Calculated properties

GGA-PBEsol gives LuFeSi (space group P-62m) a net spin moment of 0.53 μB per atom.

WC predicts that As2 Fe1 V1 (space group Pmc2_1, #26) (spins up-up-down-down) has a net spin moment of 0.00 μB per atom.